DFT results

compound; symmetry; method; mixing energy relative to Rb3WO3F3 and Cs3WO3F3 in the R3 structure [meV atom⁻¹]
CsRb2WO3F3; No. 146; mBEEF; -6.380